crystal & system & theory & gain in potential energy (at 96.44 fs) [eV] \\
\hline
monoclinic HfO$_2$($\bar{1}$11) after chlorination, with terminal and bridging Cl densities of 2.3 and 6.9 per nm² & recoil ejection of O from the surface, single trajectory, O bonded to 4 Hf atoms of the slab and 3.14 Å lower than the highest atom, given 13.65 eV of kinetic energy along the outward normal, 1.31 nm² supercell, T = 0 K & r²SCAN molecular dynamics & 10.84 \\